DFT results

Crystal  Symmetry  Case  Theory  Result
Co$_{4}$RhGa$_{8}$  P4/mmm, no. 123  double counting: fixed, kelvin: 600  r2SCAN+DMFT at 600 K with a fixed double counting  magnetic-ion contribution to the states at the poorer edge of the DMFT gap (0 if there is no gap or a wide band sets it) 0.00 %
FeHfNS$_{2}$  C2/m, no. 12  -  r2SCAN+rVV10  calculated density 6.21 g/cm³; ΔE vs. competing phases 96 meV/atom; E$_{coh}$ per atom 5.72 eV per atom
Ba$_{2}$O(O$_{2}$)  P4/nmm, no. 129  -  DFT (r2SCAN)  formation enthalpy -2.3 eV per atom
Nb3V2Te4  P2/m  -  DFT (r2SCAN)  atomic volume 31 Å³/atom
Rb$_{2}$Ni(SO$_{4}$)$_{2}$·6H$_{2}$O Tutton salt  -  -  hybrid DFT (HSE06)  calculated smallest valence-to-conduction band separation at the same k-point 6.55 eV
In$_{2}$SiS$_{5}$  P$\bar{1}$, no. 2  -  r2SCAN+rVV10  calculated density 3.72 g/cm³; ΔE vs. competing phases 59 meV/atom; E$_{coh}$ per atom 3.89 eV per atom
Ga$_{4}$AlAs$_{5}$  I$\bar{4}$m2, no. 119  -  DFT (r2SCAN)  formation enthalpy -0.5 eV per atom
LaGeO₂(PO₄)  No. 2  -  r2SCAN+rVV10  formation enthalpy -2.8 eV per atom